First-principles data

compound	space group	system	theory	remark	nearest-neighbour Se–Zr distance, charge state 0 [angstrom]	distance of the Se atom from the lattice site, charge 0 [angstrom]	nearest-neighbour Se–Hf distance, charge state -2 [angstrom]	distance of the Se atom from the lattice site, charge -2 [angstrom]
ordered Hf0.5Zr0.5O2	P-1	point defect Se(O), ordered alloy, Wyckoff position 2i with 1 Hf, 2 Zr and 1 O neighbors at an average distance of 2.20 Å	DD-RSH-CAM	this charge state isn't settled	2.47	0.89	2.46	1.22